Computed values

| Compound | Space group | Case | Theory | Remark | Result |
|---|---|---|---|---|---|
| MgNaAsO₄ | #82 | - | r2SCAN+D3(BJ)-ATM | - | computed smallest direct gap 4.917 eV |
| CuInAsO₄ | #82 | on the lattice of AgCuAsO4 | r²SCAN | without LO-TO splitting | highest zone-center phonon frequency 758 cm⁻¹ |
| NiIrBa₂O₆ | #225 | - | HISS | - | computed band gap 2.34 eV |
| lithium aluminum disulfide (LiAlS₂) | #115 | - | r²SCAN | - | volume 19.4 Å³ per atom |
| lead diselenide (PbSe₂) | #140 | - | BEEF-vdW | - | formation energy -0.35 eV per atom |
| TiMg₆O₈ | #225 | +1.5% uniaxial strain along [001] | GGA-PBEsol | - | volume 10.1 Å³ per atom |
| Ga₅ZnSc | #123 | - | r²SCAN | - | resistivity at 300 K 22.6 μΩ cm |
| BiAlCsH | #156 | - | PET-MAD-S 1.6 (machine-learned potential) | - | elastic constant C44 14.67 GPa; Poisson's ratio (Hill average) 0.238; longitudinal speed of sound in a polycrystal 2.991 km/s; transverse speed of sound in a polycrystal 1.754 km/s; elastic Debye temperature 185.8 K |